DFT results

HSE predicts that TaPt2Ni (space group Pmmn) has a bulk modulus B_0 of 274 GPa.